DFT results

HSE gives SrAgAs [P21/m] a theoretical E_g of 0.00 eV.